Calculated properties

We ran LDA on monoclinic Si₂GeN₄ (P2₁/m) (+2% uniaxial strain along [100]) and found that its hole effective mass (harmonic mean over directions) is 1.162 m_e, its E_strained − E_unstrained is 3.545 meV/atom and its σ (uniaxial, tension positive) is 5.376 GPa.

We ran SCAN on cerussite (lead carbonate) (Pnma) (on the lattice of CaCO3) and found that its hole effective mass (harmonic mean over directions) is 0.732 m_e.

When Mg2ZnO3 (P-6m2) (+0.5% biaxial strain in the (0001) plane) is calculated with r²SCAN, the hole effective mass (harmonic mean over directions) is 1.883 m_e, the E_strained − E_unstrained is 0.396 meV/atom and the avg. in-plane stress (+ = tension) is 1.279 GPa.

When rhombohedral Cs₂FCl (R3̄m) is calculated with GGA-PBE (remark: doubtful), the hole effective mass (harmonic mean over directions) is 2.843 m_e.

When trigonal YScGaN₃ (P3m1) is calculated with r²SCAN, the hole effective mass (harmonic mean over directions) is 0.671 m_e, the GH is 78.85 GPa, the VRH-averaged elastic modulus E is 208.7 GPa, the c11 is 350.6 GPa and the c12 is 143.9 GPa.

When tetragonal BaPbSn₂O₆ (P4/mmm) (-2% uniaxial strain along [110]) is calculated with GGA-PBE (remark: doubtful), the hole effective mass (harmonic mean over directions) is 1.450 m_e.

When Mo2S3Se (Pmm2) is calculated with GFN1-xTB (tight binding) (remark: doubtful: it relaxed to a cell whose proportions differ from the given one's by over 8%), the hole effective mass (harmonic mean over directions) is 1.357 m_e.

We ran GGA-PBEsol on triclinic In₂Ga₃AsN₄ (P1) (+1.6% uniaxial strain along [001]) (remark: doubtful: the gap is so narrow that the bands may be inverted) and found that its hole effective mass (harmonic mean over directions) is 0.117 m_e.

We ran mBJ on tetragonal SrAl₂HfO₆ (I4̄2m) and found that its hole effective mass (harmonic mean over directions) is 1.181 m_e.

When rhombohedral InGaO₃ (R32) is calculated with LDA (remark: doubtful), the hole effective mass (harmonic mean over directions) is 2.356 m_e.

When tetragonal W₃MoO₁₂ (P4) is calculated with GGA-PBE (remark: doubtful), the hole effective mass (harmonic mean over directions) is 2.543 m_e.

We ran r2SCAN+D3(BJ) on orthorhombic silicon diselenide (+1.5% biaxial strain in the (001) plane, other dimensions held) and found that its hole effective mass (harmonic mean over directions) is 1.402 m_e, its E_strained − E_unstrained is 0.783 meV/atom and its avg. in-plane stress (+ = tension) is 0.337 GPa.